Simulation summary

With PBE, we obtain for AlBP2 (space group Cm) a mean distance from B to its 4 nearest neighbours of 2.023 Å and a mean distance from Al to its 4 nearest neighbours of 2.361 Å.
With PBEsol, we obtain for AlGa2BP4 (space group Pm) a mean distance from B to its 4 nearest neighbours of 2.069 Å and a mean distance from Al to its 4 nearest neighbours of 2.312 Å.